Cu3Au3Ta2Se8 (space group R3m) (temperature: 600, bands: hse06, carriers: holes, doping: 19) was studied in derived from AMSET without the carriers' screening of phonons (r2SCAN's bands fitted to HSE06's, with spin-orbit coupling), and from the phonons' Boltzmann equation (r2SCAN), where its ZT_max (p-type, T = 600 K, κph scaled from 300 K) equals 2.87. NaPtSeS (space group C2/m, no. 12) was studied in r2SCAN+rVV10, where its bulk modulus K equals 45 GPa.